1. a-InGaO (In:Ga = 1:5), O atom (bonded to 3 Ga; 3.65 Å from the defect) at an O vacancy holding one H (charge -1; as H on metal; the missing O was bonded to 3 Ga; nearest metals Ga at 1.7 Å, Ga at 1.8 Å, Ga at 2.2 Å, In at 3.2 Å and Ga at 3.4 Å): HSE06 on r2SCAN geometries (remark: such values missed their lab check; a learned potential made the glass; metals trap two of the electrons, and in HSE06 such forms are almost never as stable as charge +1) ¹⁷O NMR quadrupolar coupling parameter C_Q 5.17 MHz
2. hydrogen interstitial defect in a-In-Si-O, In/Si = 5/1, q = +1, O–H group with O–In = 2.12, 2.17 Å and H···O = 1.77 Å to the next O: DFT-r2SCAN (remark: a learned potential made the glass; this method's wavenumbers just missed their lab check) harmonic O-H stretching frequency 3283 cm^-1, O–H bond length 0.987 Å, Bader charge of H 0.60 e
3. Ge(111) surface with each topmost Ge atom bonded to one H atom, etch step (*Ge)SiHCl2 + H2O(g) → *GeH + SiHCl2(OH)(g) (H2O breaking the last Si-Ge back bond), simulation box with 1.25 nm² in-plane area: rev-vdW-DF2//r2SCAN+rVV10 (remark: not checked against measurements) E_ads = E(surface + reactant) − E(surface) − E(reactant) -0.19 eV, E(separated products) − E(separated reactants) -0.46 eV, energy of reaction from infinitely separated reactants to surface-bound products prior to desorption -0.69 eV, desorption energy E_des of the volatile product 0.23 eV
4. gaseous SeH(CF3), name: hydrido(trifluoromethyl)selenium: G0W0@ωB97X-D3(BJ)//ωB97X-D3(BJ) binding energy of occupied level 7, counted from the highest, with levels of like energy grouped 19.2 eV
5. theta-Al2O3 (C2/m), Mg on Al's site next to interstitial H, charge -1, spin 1/2, on the Al site with 6 O at a mean 1.93 Å, about C1 symmetry, nucleus: H with 1 O at 1.43 Å, part of the defect and with the most spin: DFT-HSE06 (remark: this charge is never the stable one) ¹H Fermi contact coupling 777 MHz, T(¹H) (A∥ = A_iso + 2T) 12.2 MHz, atomic spin population (Voronoi partitioning) 0.499 electrons, atomic s spin population ρs (PAW sphere) 0.202 electrons, Np↑ − Np↓ in the atom's PAW sphere 0.011 electrons
6. MoP (P-6m2, #187), free-standing (10-10) nanofilm (thickness 1.12 nm), asymmetric slab of 8 atomic layers, ordered O adlayer of 9.7 atoms/nm² on the P-terminated top surface, T = 300 K, transport along [0001], projected onto atomic spheres: DFT-r2SCAN layer-resolved ballistic conductance fraction (layer 6 from the top, Mo plane) 13.2 %, layer-resolved ballistic conductance fraction (layer 7 from the top, P plane) 2.0 %, layer-resolved ballistic conductance fraction (layer 8 from the top, Mo plane) 35.6 %
7. hydroxylated hexagonal La2O3(0001) surface with 10.0 OH/nm², band of the antisymmetric La-O stretch of OH bonded to three La (mixed with the bend of OH bonded to three La; 4 modes per cell), computational cell 1.2 nm² in area: r2SCAN+rVV10 (remark: not checked against measurements; one of several forms of this termination; less sure, as it couples to atoms that were held) per-cell infrared absorption intensity for light polarized normal to the surface 12 km/mol
8. MFM capacitor at V = 0 (film: Pca21 ZrO2 (001), both electrodes: MoN (0001) with N termination), thickness 8 cation planes, NiAs-structured MoN strained in plane to the ferroelectric, atomically sharp interfaces, monodomain, polarization with respect to the cubic fluorite phase: r2SCAN+rVV10 (remark: this method missed its lab check; the electrode is strained by up to 7.6%; an electrode reconstructed; includes any change in the interface's bonding) change in electron Schottky barrier height on polarization reversal (P away from minus toward the electrode) -1.80 eV, effective screening length -0.100 Å
9. clean copper (110) surface, ordered monolayer of the carboxylic acid C5H10O2 (R-COOH → RCOO* + ½ H2, R = butyl), packing density 3.72 molecules/nm², 1 per supercell: r2SCAN+rVV10 on rev-vdW-DF2 geometries (remark: not checked against measurements; a thicker slab binds a little more weakly) reaction energy per molecule relative to the uncoated surface and gas-phase molecules (negative = favorable) -1.67 eV
10. bilayer of ZrSSe (S-Zr-Se from the bottom) on ZrSSe (Se-Zr-S from the bottom) in AcB AcB stacking, site letters run upward through the stack, cations lowercase and anions uppercase: r2SCAN+rVV10 (remark: not checked against measurements) Γ-point valence band edge referenced to the upper vacuum level -6.245 eV, VBM weight on layer 1 from the bottom 50 %, VBM weight on layer 2 from the bottom 50 %, CBM at M vs. vacuum (top surface) -5.256 eV, layer 1 character of the conduction-band minimum (bottom layer = 1) 50 %, layer 2 character of the conduction-band minimum (bottom layer = 1) 50 %
11. GaN(10-10), with one F on each top Ga and one H on each top N, Hf atom (in C8H25HfN4; bonded to 4 N, and to 2 F of the surface) of reacted Hf(NMe2)4 (turned into C8H25HfN4 (with H from the slab, on F)), at a coverage of 1.01/nm²: r2SCAN ΔSCF on r2SCAN+rVV10 geometries (remark: its lab check passed, but had no case like this; its calibration, in a metal, may not carry over; other products may be lower; less sure for a transition metal in a compound) Hf 4f7/2 binding energy (referenced to the vacuum level of the adsorbate-free surface, calibrated to one measured line) 21.84 eV
12. initially clean Ir(100) after adsorption of 6.8 O atoms per nm², periodic surface cell, 1.18 nm² in area: r2SCAN+rVV10 avg. Bader partial charge, added O on 2 Ir -0.75 e, average O-Ir distance for added O with 2 bonded Ir neighbors 1.906 Å
13. slab of Si0.5Ge0.5(100) with OH and H bonded to the Si and Ge atoms of each dimer, respectively, on alternating sides of the row, etch step (*GeH)(*Si)2Si(OH) + HCl(g) → (*GeH)(*Si)2SiCl + H2O(g) (HCl replacing OH), silicon atom with starting bonds of 1.66 Å to oxygen, 2.35 and 2.36 Å to silicon and 2.47 Å to germanium, losing the 1.66 Å bond, 1.22 nm² simulation cell: r2SCAN+rVV10 (remark: its k-points omit Γ, so the gap may be too wide; one random arrangement of the alloy) highest occupied level of the slab relative to the vacuum level before reaction -4.73 eV, lowest unoccupied orbital energy of the initial slab on the absolute vacuum scale -3.24 eV, slab HOMO energy vs. vacuum after reaction, with any gas-phase product removed -4.92 eV
14. ordered Ga0.5Al0.5Sb (P-4m2, #115), Ge-on-Ga substitution, ordered compound, μi set to the pure elements: r2SCAN+rVV10 with HSE06 band edges (remark: not checked against measurements) formation energy for EF in the middle of the band gap 0.95 eV, lowest-formation-energy charge state at midgap 1 e
15. bare Al(111) surface, C atom (in C8H13Pt; bonded to H, 2 C and Pt; one of 4 alike) of the adsorbed product of the step Pt(MeCp)Me3 → Pt(MeCp)Me2* + Me*, at a coverage of 0.91/nm²: RPBE ΔSCF on r2SCAN+rVV10 geometries (remark: not checked against measurements; the product may have lower forms) core-level C 1s binding-energy shift (relative to C bonded to H, 2 C and Pt in gaseous Pt(MeCp)Me3, C-C 1.43 Å, C-Pt 2.33 Å, after adding the adsorbate-free surface's work function) -1.50 eV
16. N on Si's site with added H near the interface of nitrided SiO2 on 4H-SiC(11-20), 2.3 Å deep in the 4H-SiC, measured from interface 1: DFT-HSE06 (remark: one site in one model; includes a wider rearrangement of the stack; the passivant doesn't stay bonded at the defect; not checked against measurements) reaction energy of defect passivation against molecular H2, with the Fermi level half the band gap above the 4H-SiC valence band edge (positive if endothermic, negative if exothermic) -0.76 eV
17. HfZrO4 (Pc), Cr on Hf's site, net spin 1 μB at charge +1 and 2 μB at charge 0: DFT-HSE06 (remark: such energies were too low in their lab check) vertical emission energy for recombination of a conduction band electron with the defect in charge state +1 3.22 eV
18. a shorted capacitor of polar (Pca21) Hf0.5Zr0.5O2 (001) between Ti-ended TiN(111) electrodes, 8 cation planes thick, ordered alloy, rock-salt TiN strained to fit the film, abrupt single-domain model, polarization counted from cubic fluorite, polarized from bottom to top, with one added O atom between cation planes 6 and 7 from the bottom, one per 79 Å², neutral cell: PBEsol on r2SCAN+rVV10 geometries (remark: not checked against measurements; the film became distorted at an interface) E_f of the added O vs. O2 at 0 K (uncorrected) -4.35 eV
19. surface reaction CF3C(O)2CC(CF3)O_ads → CC(CF3)O_ads + CF3C(O)O_ads over Rh(100): harmonic transition-state theory on r2SCAN+rVV10//rev-vdW-DF2 (remark: the same calculation in rev-vdW-DF2 missed its lab check on barriers) base-10 logarithm of the forward reaction rate constant in s⁻¹ at 200 °C 5.8, base-10 logarithm of the forward reaction rate constant in s⁻¹ at 300 °C 7.2, base-10 logarithm of the forward reaction rate constant in s⁻¹ at 400 °C 8.1, log10 of the reverse rate coefficient in s⁻¹ per surface site at 300 °C, for unit coverages of the reacting species 0.3
20. Ni3Si (Pm-3m), dissolved Zn, rich limits set by the pure elements or spontaneous vacancies, ignoring other compounds: RPBE on r2SCAN geometries (remark: not checked against measurements) activation energy for interstitial diffusion at equilibrium under Ni-rich conditions, referenced to the most stable site 4.54 eV, activation energy for interstitial diffusion at equilibrium under Si-rich conditions, referenced to the most stable site 4.25 eV
21. solid BaF2 (Fm-3m), etch reaction BaF2(s) + HCl(g) → BaFCl(g) + HF(g): ωB97M-V//r2SCAN+rVV10 (remark: only r2SCAN+rVV10 has a lab check's verdict) energy change of the overall reaction per etched atom 3.82 eV
22. zinc-blende GaP (F-43m), Zn on Ga's site next to Zn on Ga's site, charge -1, spin 1/2, about C2v symmetry, nucleus: Ga with 4 P at 2.32 to 2.37 Å, 2.32 Å from the atom with the most spin, mean of 2 alike: DFT-HSE06 (remark: probably depends on the cell's size) atomic spin population (Voronoi partitioning) -0.001 electrons, atomic s spin population ρs (PAW sphere) -0.003 electrons, Np↑ − Np↓ in the atom's PAW sphere -0.005 electrons, d-orbital spin population in the atom's PAW sphere 0.007 electrons
23. a-GaZnO (Ga:Zn = 1:2), H atom (of a hydroxyl; nearest O at 0.984 and 1.71 Å; its O has Zn at 1.91 Å (which has 4 O), Zn at 1.96 Å (4 O)) at interstitial H (charge +1; as a hydroxyl; nearest metals Zn at 2.3 Å, Zn at 2.4 Å, Ga at 2.5 Å, Zn at 2.8 Å and Zn at 3.0 Å): HSE06 on r2SCAN geometries (remark: such values missed their lab check, which had only other elements; a learned potential made the glass) electric quadrupole coupling constant C_Q of the ²H nucleus 0.231 MHz, asymmetry parameter η of the electric field gradient tensor 0.14
24. MgO, Ti-on-Mg substitution neighboring a F-on-O substitution, charge +1, spin 1, about C4v symmetry, nucleus: O with 6 Mg at 2.08 to 2.15 Å, 3.62 Å from the atom with the most spin, mean of 4 alike: r2SCAN on HSE06 geometries ¹⁷O NQCC 0.35 MHz, atomic spin population (Voronoi partitioning) 0.002 electrons
25. gas-phase dissociative ionization e⁻ + SiMe(NMe2)2 → SiMe(NMe2) + NMe2⁺ (rearranged) + 2 e⁻: CCSD(T)//ωB97X-D3(BJ) (remark: not checked against measurements) thermochemical reaction threshold ΔE(0 K) 7.96 eV
26. Nb2N (P-31m, #162), F interstitial, another low-energy site, F with 6 Nb and 2 N neighbors, 2.17 Å from the nearest ideal Nb lattice position: DFT-r2SCAN Bader charge on F -0.89 e, volume of the F atom's Bader basin 8.2 Å^3
27. Si(100)-(2×1) with one OH and one H coadsorbed on each dimer in a non-alternating arrangement along the row, O atom (in C4H12O4Ti; bonded to C and Ti; accepting an H bond from O) of reacted Ti(OMe)4 (turned into C4H13O5Ti (with OH from the slab, on Si)), at a coverage of 0.85/nm²: HSE06 ΔSCF on r2SCAN+rVV10 geometries (remark: not checked against measurements; the surface is metastable, as it has a lower form; other products may be lower) core-level O 1s binding-energy shift (relative to O bonded to C and Ti in gaseous Ti(OMe)4) -1.26 eV
28. AuAl2 (Fm-3m), free-standing 0.8 nm thick (100) film, 5 atomic layers, both faces Al-terminated: DFT-r2SCAN relaxed interlayer distance between layers 1 and 2 from the top 1.490 Å, relaxed interlayer distance between layers 2 and 3 from the top 1.493 Å, relaxed interlayer distance between layers 3 and 4 from the top 1.493 Å
29. HCN adsorbed on Al/Cu-terminated θ-CuAl2 (101) slab: r2SCAN+rVV10//rev-vdW-DF2 (remark: the same calculation in rev-vdW-DF2 missed its lab check) binding energy to the surface (negative if bound) -1.55 eV, formation energy relative to CH4(g), NH3(g) and H2(g) 2.04 eV
30. CH2CHCHC* → CHCHCHC* + H* on η2-CuAl(001) (Al/Cu-terminated, axis convention b < c < a): RPBE//rev-vdW-DF2 (remark: not checked against measurements) energy of reaction with all species adsorbed separately 0.48 eV
31. hydroxylated wurtzite ZnO(0001) (5.6 bridging OH/nm²), In atom (in C5H13InNO; bonded to C and O, and to 2 O of the surface) of the adsorbed product of the step O-InMe(dmp)* + H2O → O-In(OH)(dmp)* + CH4 (earlier: InMe2(dmp) binds at O-H and loses Me as CH4; dmp = 3-dimethylaminopropyl), at a coverage of 0.92/nm²: PBEsol ΔSCF on r2SCAN+rVV10 geometries (remark: its lab check passed, but had no case like this; the slab has an unscreened polarization field; the slab's own field lowers the top's lines by roughly 0.2 eV against the substrate's; its calibration, in a metal, may not carry over; the product may have lower forms) In 3d5/2 binding energy (referenced to the vacuum level of the adsorbate-free surface, calibrated to one measured line) 447.39 eV
32. gallium interstitial in amorphous MoN, starting positions at the largest voids, after relaxation, mean over sites: RPBE on r2SCAN geometries (remark: the same calculation in r2SCAN missed its lab check; a learned potential made the glass; single hops understate the barrier to diffusion) min Em (single hop) 1.63 eV, E_sol at the TS of the minimum-barrier hop (vs. bulk Ga) 2.33 eV